Simulation summary

Calculations on monoclinic Ni2Cu4Sn7Sb in Pm, monoclinic with PBEsol (remark: doubtful: the cell and its end members may not have kept one structure) yield a ΔH_mix relative to NiCu2Sn4 (R-3m) and NiCu2Sb4 (R-3m) of 6.786 meV atom⁻¹.